{"compound": "W diffusion along the (10-13)[1-210] symmetric tilt grain boundary in hcp Ru", "method": "DFT-PBEsol", "remark": "the same calculation in r2SCAN missed its lab check", "E_seg relative to the most stable bulk Ru site (negative = bound) [eV]": -0.31}